Computed values

compound, symmetry, system, method, remark, result, experiment
LaAuGa2, "R-3m, rhombohedral", (0001) plane strained biaxially by -3%, PET-MAD-S 1.6 (machine-learned potential), -, lowest q = 0 optical phonon frequency ν_opt (minus sign if imaginary) 79.60 cm-1, -
K2FeGeTe4, "I-42m, tetragonal", [001] axis strained uniaxially by -1%, PBEsol, -, lowest q = 0 optical phonon frequency ν_opt (minus sign if imaginary) 42.39 cm-1, -
FePdCu2, "P4mm, tetragonal", -, HSE06, "doubtful: the run may have ended in a false, metastable or unconverged electronic or spin state", lowest q = 0 optical phonon frequency ν_opt (minus sign if imaginary) -27.13 cm-1, -
Cu2GeTe3, "P31m, trigonal", -, PBEsol, "metallic, and in good metals electrons carry most of the heat; the lattice part leaves out scattering by electrons, so may be too high", "lowest q = 0 optical phonon frequency ν_opt (minus sign if imaginary) 33.96 cm-1; average lattice thermal conductivity at 300 K 1.599 W/mK; lattice thermal conductivity κ_⊥ (normal to c) at 300 K 1.490 W/mK; lattice thermal conductivity in the c direction at 300 K 1.816 W/mK; isotopically pure lattice thermal conductivity κ_pure at 300 K, averaged over x, y and z 1.609 W/mK", "Cu2GeTe3 (phase not stated): thermal conductivity = 13 W/(m K) (polycrystal, 298 K), thermal conductivity = 13 W/(m K) (sample with excess Te)"
SnGeTiO6, P312, -, revPBE0, -, lowest q = 0 optical phonon frequency ν_opt (minus sign if imaginary) 111.3 cm-1, -
CdSn3O4, Amm2, +2% biaxial strain in the (001) plane, HSE06+D3(BJ), -, lowest q = 0 optical phonon frequency ν_opt (minus sign if imaginary) 76.90 cm-1, -
ZrNiSi4, "R-3m, rhombohedral", -, PBEsol, -, lowest q = 0 optical phonon frequency ν_opt (minus sign if imaginary) 129.9 cm-1; phonon-limited basal-plane resistivity at 300 K 40.98 μΩ cm; e-ph resistivity at 300 K (I ∥ c) 16.45 μΩ cm; electron-phonon coupling constant λ 0.235; conduction-electron mean free path at 300 K 10.36 nm, -
CsAg2RhCl6, "R-3, rhombohedral", -, MACE-MPA-0 (machine-learned potential), -, lowest q = 0 optical phonon frequency ν_opt (minus sign if imaginary) 33.99 cm-1, -